Simulation summary

* AgHfMgZn in F-43m: BEEF-vdW (remark: without LO-TO splitting) maximum zone-center phonon frequency (no LO-TO splitting) 235 1/cm
* NiPd5 in P-62m: r2SCAN (remark: without LO-TO splitting) maximum zone-center phonon frequency (no LO-TO splitting) 216 1/cm
* AcCuTeO6 in P312, +1.2% shear strain between [11-20] and [0001]: MACE-MPA-0 (machine-learned potential) (remark: without LO-TO splitting) maximum zone-center phonon frequency (no LO-TO splitting) 646 1/cm
* Al5As4N in Imm2, with the lattice vectors of Ga5NAs4: PBEsol (remark: without LO-TO splitting) maximum zone-center phonon frequency (no LO-TO splitting) 638 1/cm
* AsCd2I in I-42d: HSE06 (remark: without LO-TO splitting) maximum zone-center phonon frequency (no LO-TO splitting) 245 1/cm
* ordered Sn0.375Ge0.625 in P-4m2, -0.75% isotropic strain within the (110) plane: PET-MAD-S 1.6 (machine-learned potential) (remark: without LO-TO splitting) maximum zone-center phonon frequency (no LO-TO splitting) 253 1/cm
* GaIr2Ti in Fm-3m: rev-vdW-DF2 (remark: without LO-TO splitting) maximum zone-center phonon frequency (no LO-TO splitting) 228 1/cm
* As2La3Sb in Immm: PET-OMAD-S (machine-learned potential) (remark: without LO-TO splitting) maximum zone-center phonon frequency (no LO-TO splitting) 145 1/cm